Simulation summary

| Compound | Space group | Case | Theory | Remark | Result |
|---|---|---|---|---|---|
| trigonal Te | P3121 | interstitial Al | DD-RSH-CAM | an unsure finite-size correction; a charge may not be stable; a lower state may be missing; spin-orbit coupling matters here, and is left out; this method missed its lab check | ε(+1/+3) − Ev 0.10 eV; Ec − ε(+1/+3) 0.34 eV |
| alpha-GeSe | Pnma | tin atom occupying a selenium lattice site (Sn(Se)) | G₀W₀@r²SCAN + r²SCAN+rVV10 relaxation energies | a charge may not be stable; not converged with the cell's size; not checked against measurements | ε(-1/0) − Ev 0.84 eV; ε(-2/-1) − Ev 0.89 eV |
| hexagonal La2O3 | P-3m1 | interstitial Zn | DD-RSH-CAM | a lower state may be missing; r2SCAN misplaces the host's 4f levels; a charge may not be stable; the host's gap may be too wide; this method missed its lab check | ε(-4/-3) − Ev 6.26 eV; Ec − ε(-4/-3) 0.03 eV |
| nitrogen incorporated in place of oxygen in an amorphous oxide of In, Ga and Zn in the atomic ratio 1:2:1 | - | mean over sites | r2SCAN | a learned potential made the glass; not checked against measurements, and a related check on crystals missed | ε(-1/+1) − Ev 0.82 eV |
| CuAu-I ordered InGaAs2 | - | ruthenium atom occupying a gallium lattice site (Ru(Ga)), an ordered alloy, in its lowest form at each charge | HSE06 | not checked against measurements | ε(0/+1) − Ev 0.52 eV; pressure coefficient of ε(+1/0) − EV -8 meV/GPa; d[EC − ε(+1/0)]/dP 111 meV/GPa |
| ferroelectric orthorhombic HfO2 | - | hydrogen-hydrogen pair (H(i)–H(i)), in its lowest form at each charge | HSE06 | the pair may not be bound; not checked against measurements | ε(0/+2) − Ev 3.83 eV; pressure coefficient of ε(+2/0) − EV 4 meV/GPa; d[EC − ε(+2/0)]/dP 5 meV/GPa |
| (SH)_Te in free-standing monolayer 2H-MoTe2 | - | - | r²SCAN+rVV10 with spin–orbit coupling | such values missed their lab check | ε(-2/-1) − Ev 1.68 eV; Ec − ε(-2/-1) -0.64 eV; Fermi-level position of the -1/-2 charge-state transition, with the vacuum level as zero -3.26 eV |
| monoclinic Ga2O3 | - | chromium atom occupying a gallium lattice site (Cr(Ga)), on the 4i site with 6 O neighbours at a mean 2.00 Å | DD-RSH-CAM | less sure for a partly filled d or f shell; a charge may not be stable; the carriers may be the host's own; the host's gap may be too wide; this method missed its lab check | ε(+1/+2) − Ev 1.33 eV; Ec − ε(+1/+2) 4.42 eV |